Crystal & Symmetry & Case & expt. & Functional & Remark & Result \\
\hline
Ga3GeCN3 & Pm & at 4.5 GPa & - & r2SCAN & - & min. optical phonon freq. at Γ (imag. as negative) 142.4 cm⁻¹; average electronic part of the relative permittivity 5.822; long-wavelength refractive index n$_∞$ averaged over polarisation directions 2.413 \\
hexagonal lanthanum oxide & - & biaxially strained by +2.4% in the (10$\bar{1}$0) plane & La2O3 (C-form, Ia-3): optical gap 5.6 eV (film, onset of strong absorption, UV absorption edge) & DD-r²SCANH & - & calculated smallest valence-to-conduction band gap at the same k-point 6.131 eV \\
dimolybdenum nitride (Mo$_2$N) & R$\bar{3}$m & - & - & vdW-DF3-opt1 & - & min. optical phonon freq. at Γ (imag. as negative) 136.8 cm⁻¹ \\
AuPS$_2$ & Cm & uniaxial [001] strain of +0.8% & - & r²SCAN+D3(BJ) & without LO-TO splitting & highest Γ-point phonon frequency 676 cm⁻¹ \\
TaNb$_2$C$_2$ & R$\bar{3}$m & - & - & r²SCAN+D3(BJ)+SOC & - & heat of formation -0.70 eV atom⁻¹ \\
Bi$_2$SeO$_6$ & Ccce & - & - & PBEsol & - & cell volume per atom 13.8 Å^3/atom \\
PdAgAl$_2$ & P4/mmm & - & - & r2SCAN & - & N(E) within ~0.2 eV of E$_F$ 0.203 states/eV per atom; average v$_F$ 12.15 10⁵ m/s; free-carrier plasma energy averaged over all directions 7.360 eV; basal-plane Drude plasma energy ħω_p 7.417 eV; Drude plasma energy ħω_p along the c axis 7.245 eV; orientation-averaged ρλ product 11.56 10⁻¹⁶ Ω m² \\
AlB2-type ScZn$_2$ & - & biaxially strained by -3% in the (0001) plane, cell otherwise fixed & - & OFR2 & - & N(E) within ~0.2 eV of E$_F$ 0.577 states/eV per atom; average v$_F$ 5.186 10⁵ m/s; E$_{strained}$ − E$_{unstrained}$ 28.54 meV atom⁻¹; mean in-plane normal stress in the tension-positive convention -9.330 GPa \\
LaAgGa$_6$ & P4/mmm & - & - & SOGGA11 & - & calculated band gap 0.00 eV \\
AgBiOSe & P4/nmm & +3% biaxial strain in the (110) plane, other dimensions held & - & PBEsol & - & E$_{strained}$ − E$_{unstrained}$ 17.86 meV atom⁻¹; mean in-plane normal stress in the tension-positive convention 4.756 GPa \\
HfSSe & P3m1 & at 1 GPa & - & HSE06+D3(BJ) & - & min. optical phonon freq. at Γ (imag. as negative) 26.90 cm⁻¹ \\
YIn$_4$P$_5$ & I$\bar{4}$m2 & - & - & r²SCAN+D3(BJ)-ATM & - & cell volume per atom 26.6 Å^3/atom \\